Calculated properties

Crystal; Space group; Case; Theory; GGA-RPBE energy gap [eV]
Sc4Ti15WN20; P4/m; compare: mixture; RPBE; 0.00